First-principles data

Au5CuSn6 (P-3m1, no. 164); PET-OMat-S (machine-learned potential); lowest optical phonon frequency at Γ (imaginary shown as negative): 26.36 cm^-1
anti-CdCl2-type Cs2O (R-3m, no. 166), (0001) in-plane biaxial strain of -1.2%; r²SCAN+D3(BJ); lowest optical phonon frequency at Γ (imaginary shown as negative): 52.68 cm^-1; average high-frequency dielectric constant: 4.122; polarization-averaged long-wavelength refractive index: 2.030
Hg2H (P-3m1), on the lattice of Ag2H; SevenNet-0 (machine-learned potential); lowest optical phonon frequency at Γ (imaginary shown as negative): -1073 cm^-1
La2IrCuSb4 (P-4m2, no. 115); PET-OMat-S (machine-learned potential); lowest optical phonon frequency at Γ (imaginary shown as negative): -31.44 cm^-1
HgZnS2 (P3m1, no. 156), (10-10) in-plane biaxial strain of +1%; PBE+D3(BJ); lowest optical phonon frequency at Γ (imaginary shown as negative): 25.83 cm^-1
CdZnTe2 (R3m, no. 160); PET-OMat-S (machine-learned potential); lowest optical phonon frequency at Γ (imaginary shown as negative): 33.10 cm^-1
wurtzite CdSe, +1.5% [11-20] uniaxial strain; MACE-MPA-0+D3(BJ) (machine-learned potential); lowest optical phonon frequency at Γ (imaginary shown as negative): 29.72 cm^-1
Heusler TiFe2Sn (Fm-3m, no. 225), (001) in-plane biaxial strain of -1.6%; PET-OMat-S (machine-learned potential); lowest optical phonon frequency at Γ (imaginary shown as negative): 219.2 cm^-1
CuIn2 (Fm-3m, no. 225), constrained to the AuIn2 lattice; PET-OMat-S (machine-learned potential); lowest optical phonon frequency at Γ (imaginary shown as negative): 83.96 cm^-1
Cd2SSe (P4/mmm, no. 123), -1.6% [001] uniaxial strain; DFT-PBEsol; lowest optical phonon frequency at Γ (imaginary shown as negative): 30.43 cm^-1
YSc4GaN6 (C2, no. 5); SevenNet-l3i5 (machine-learned potential); lowest optical phonon frequency at Γ (imaginary shown as negative): 70.02 cm^-1
lonsdaleite Ge; MACE-MPA-0+D3(BJ) (machine-learned potential); lowest optical phonon frequency at Γ (imaginary shown as negative): 73.49 cm^-1
CuNiSn (I4/mmm, no. 139); DFT-PBE; lowest optical phonon frequency at Γ (imaginary shown as negative): 91.32 cm^-1
HfTiS4 (I-4m2, no. 119); MACE-MPA-0 (machine-learned potential); lowest optical phonon frequency at Γ (imaginary shown as negative): -143.0 cm^-1
SnGe3S4 (Cmmm, no. 65); PET-OMat-S (machine-learned potential); lowest optical phonon frequency at Γ (imaginary shown as negative): -140.3 cm^-1
WC-type VN; GFN1-xTB (tight binding); lowest optical phonon frequency at Γ (imaginary shown as negative): 384.8 cm^-1
C (Fd-3m, no. 227), (111) in-plane biaxial strain of -1%; DFT-PBE; lowest optical phonon frequency at Γ (imaginary shown as negative): 1299 cm^-1
B1 AlN, (001) in-plane biaxial strain of -2%; PET-MAD-S 1.6+D3(BJ) (machine-learned potential); lowest optical phonon frequency at Γ (imaginary shown as negative): 387.8 cm^-1
AgTe2Se (I4/mmm); DFT-PBEsol; lowest optical phonon frequency at Γ (imaginary shown as negative): 24.16 cm^-1
Ba2OsCdC6 (Fm-3m); MACE-MPA-0 (machine-learned potential); lowest optical phonon frequency at Γ (imaginary shown as negative): -214.0 cm^-1
GaAlP2 (R3m), +1.2% biaxial strain in the (0001) plane; DFT-PBEsol; lowest optical phonon frequency at Γ (imaginary shown as negative): 90.68 cm^-1
La2GaScO6 (P4/mmm); MACE-MPA-0 (machine-learned potential); lowest optical phonon frequency at Γ (imaginary shown as negative): -114.6 cm^-1
CdZnCl4, freestanding sheet, biaxial in-plane strain ε = +2%; PET-OMat-S (machine-learned potential); lowest optical phonon frequency at Γ (imaginary shown as negative): 51.65 cm^-1
WC-type NbN (P-6m2), +2% biaxial strain in the (0001) plane; PET-MAD-S 1.6 (machine-learned potential); lowest optical phonon frequency at Γ (imaginary shown as negative): 493.3 cm^-1
Mg3O2S (P-3m1); WC; lowest optical phonon frequency at Γ (imaginary shown as negative): 177.6 cm^-1
CoSn2 (I4/mcm, no. 140), ε_biax = +3% in the (001) plane, all other strains zero; PET-OMat-S (machine-learned potential); lowest optical phonon frequency at Γ (imaginary shown as negative): 87.19 cm^-1
Li4NBr (P-43m); PET-OMat-S (machine-learned potential); lowest optical phonon frequency at Γ (imaginary shown as negative): 117.3 cm^-1
Fe7Co5Ni2 (P2/m, no. 10); PET-OMat-S (machine-learned potential); lowest optical phonon frequency at Γ (imaginary shown as negative): 81.28 cm^-1
GaSe, freestanding sheet; PET-OMAD-S (machine-learned potential); lowest optical phonon frequency at Γ (imaginary shown as negative): 49.05 cm^-1
Ba2PSbTe6 (Fm-3m, no. 225); MACE-MPA-0 (machine-learned potential); lowest optical phonon frequency at Γ (imaginary shown as negative): -116.0 cm^-1
antiperovskite La3AlN, at 1 gigapascals; PBE+D3; lowest optical phonon frequency at Γ (imaginary shown as negative): 69.08 cm^-1
LiNbO3 (P4mm, no. 99); DFT-PBE; lowest optical phonon frequency at Γ (imaginary shown as negative): 168.0 cm^-1; average high-frequency dielectric constant: 4.551; vs expt.: LiNbO3 (R3c): electronic permittivity 4.5 (single crystal, at 1060 nm, square of refractive index at 1.06 um)